formula  space group  functional  result
Tl2GeI2Cl2  I4/mmm  r2SCAN+rVV10  me* (∥ ab) 0.21 m_0; electron m* (∥ c) 4.8 m_0
Pb2CrF7  P2_1/c  r2SCAN+U  mh* at 12° from [10−1] 4.0 m_0; mh* at 18° from [101] 7.5 m_0; hole effective mass along [010] 11 m_0
La2IrGa7  P-4m2  r²SCAN  formation enthalpy -0.62 eV atom⁻¹
NbNi8RhAl2  P4/mmm  r²SCAN  modulus of rigidity 103 GPa; Young's modulus (Y) 266 GPa; Poisson's ratio (μ) 0.29; mass density 8.55 g/cm3; bulk modulus 214 GPa; universal elastic anisotropy (AU) 0.91